DFT results

Ba2La2Bi3 [P213] was studied in r2SCAN+rVV10, where its E_f equals -1.14 eV atom⁻¹.
rhombohedral In7 O12 Y1 [R3, #146] was studied in r2SCAN, where its E_f equals -2.07 eV atom⁻¹.